Computed values

trigonal TlNb(AsO₄)₂ in P3̄m1 / hybrid DFT (HSE06) / calculated min. direct gap 4.14 eV / bandgap calculated with spin–orbit coupling (SOC) 3.84 eV / calculated minimum direct band gap with spin-orbit coupling 4.13 eV
hexagonal BaAs₂O₆ in P6₃/mcm / hybrid DFT (HSE06) / calculated min. direct gap 5.74 eV / bandgap calculated with spin–orbit coupling (SOC) 5.43 eV
cubic Cs₂RbRuF₆ in Fm3̄m / hybrid DFT (HSE06) / calculated min. direct gap 2.66 eV
Cs2RaBr4 in I-42d / r2SCAN+rVV10 / calculated min. direct gap 4.78 eV / bandgap calculated with spin–orbit coupling (SOC) 4.65 eV
K3TlAc2O6 in C2/m / DFT (r2SCAN) / calculated min. direct gap 1.98 eV / bandgap calculated with spin–orbit coupling (SOC) 1.78 eV
monoclinic Mg₂ZnO₃ in Cc / hybrid DFT (HSE06) / calculated min. direct gap 4.16 eV / bandgap calculated with spin–orbit coupling (SOC) 4.16 eV
orthorhombic CsAgSiAs₂ in Cmme / r2SCAN+rVV10 / calculated min. direct gap 0.76 eV
orthorhombic MgP₂ in Cmce / hybrid DFT (HSE06) / calculated min. direct gap 1.30 eV / bandgap calculated with spin–orbit coupling (SOC) 1.30 eV
orthorhombic Sr₂Pb in Pnma / hybrid DFT (HSE06) / calculated min. direct gap 0.26 eV / bandgap calculated with spin–orbit coupling (SOC) 0.10 eV / calculated minimum direct band gap with spin-orbit coupling 0.10 eV
triclinic Mg₂CrV₃O₁₁ in P1̄ / r2SCAN+U / calculated min. direct gap 2.44 eV
orthorhombic BaAu₂GeTe₄ in I222 / hybrid DFT (HSE06) / calculated min. direct gap 0.06 eV / bandgap calculated with spin–orbit coupling (SOC) 0.07 eV / calculated minimum direct band gap with spin-orbit coupling 0.07 eV
SrAgAs in P63/mmc / hybrid DFT (HSE06) / calculated min. direct gap 0.36 eV / bandgap calculated with spin–orbit coupling (SOC) 0.29 eV / calculated minimum direct band gap with spin-orbit coupling 0.29 eV
monoclinic Co₂VO₃(PO₄) in Cm / hybrid DFT (HSE06) / calculated min. direct gap 3.22 eV
tetragonal Ac₃Nb₂N₅S₂ in I4/mmm / hybrid DFT (HSE06) / calculated min. direct gap 0.92 eV / bandgap calculated with spin–orbit coupling (SOC) 0.67 eV / calculated minimum direct band gap with spin-orbit coupling 0.81 eV
Ag2UO2F4 in C2/m / hybrid DFT (HSE06) / calculated min. direct gap 3.72 eV / bandgap calculated with spin–orbit coupling (SOC) 3.38 eV / calculated minimum direct band gap with spin-orbit coupling 3.48 eV
orthorhombic NiMn₂O₄ in Fdd2 / hybrid DFT (HSE06) / calculated min. direct gap 2.95 eV
monoclinic MnTi₂S₆ in C2/m / hybrid DFT (HSE06) / calculated min. direct gap 0.67 eV
monoclinic K₂BaCeO₄ in P2/m / hybrid DFT (HSE06) / calculated min. direct gap 4.06 eV / bandgap calculated with spin–orbit coupling (SOC) 3.85 eV
C11H13CuNO6 in P21 / hybrid DFT (HSE06) / calculated min. direct gap 3.66 eV
monoclinic C₂₉H₂₀CoN₂O₃P in C2 / r2SCAN+rVV10 / calculated min. direct gap 3.64 eV
monoclinic InVF₃ in C2/m / r2SCAN+U+rVV10 / calculated min. direct gap 1.18 eV
BaCuMgF7 in P21/c / DFT (r2SCAN) / calculated min. direct gap 1.86 eV
monoclinic CaVP₂O₇ in P2₁/c / hybrid DFT (HSE06) / calculated min. direct gap 4.11 eV
monoclinic C₈H₂Cl₅N in P2₁/m / hybrid DFT (HSE06) / calculated min. direct gap 3.52 eV / bandgap calculated with spin–orbit coupling (SOC) 3.46 eV
Li2Rh2US6 in C2/m / hybrid DFT (HSE06) / calculated min. direct gap 1.81 eV
Sr2AlNbO6 in Fm-3m / hybrid DFT (HSE06) / calculated min. direct gap 4.52 eV / bandgap calculated with spin–orbit coupling (SOC) 4.48 eV
rhombohedral CsRu(PO₄)₂ in R3̄ / hybrid DFT (HSE06) / calculated min. direct gap 2.13 eV
monoclinic AlCrCl₆ in C2 / hybrid DFT (HSE06) / calculated min. direct gap 4.09 eV
monoclinic LiSr₂OsN₄ in P2₁/m / hybrid DFT (HSE06) / calculated min. direct gap 0.86 eV
triclinic C₁₆H₁₆CuO₄ in P1̄ / hybrid DFT (HSE06) / calculated min. direct gap 3.44 eV
triclinic GeV₂O₆ in P1̄ / hybrid DFT (HSE06) / calculated min. direct gap 2.38 eV
monoclinic Rb₂PbSn₂S₄ in C2/m / hybrid DFT (HSE06) / calculated min. direct gap 1.40 eV / bandgap calculated with spin–orbit coupling (SOC) 1.24 eV / calculated minimum direct band gap with spin-orbit coupling 1.30 eV